formula	space group	method	magnetic moment per atom [μB per atom]
ordered Sn₀.₁₂₅Si₀.₈₇₅	Cmcm	r²SCAN+rVV10	0.00